When an O atom (of a hydroxyl; neighbours Ga at 1.91 Å (which has 4 O), In at 2.08 Å (5 O); H at 0.989 Å; 0.99 Å from the defect) at interstitial H (charge +1; as a hydroxyl; nearest metals Ga at 2.4 Å, Ga at 2.5 Å, In at 2.7 Å, Ga at 2.8 Å and In at 3.5 Å) in amorphous InGaZnO4 of low density (5.53 g/cm³) is calculated with r2SCAN meta-GGA (remark: such values missed their lab check; a learned potential made the glass), the quadrupole coupling C_Q of ¹⁷O is 6.46 MHz and the field-gradient asymmetry η is 0.62.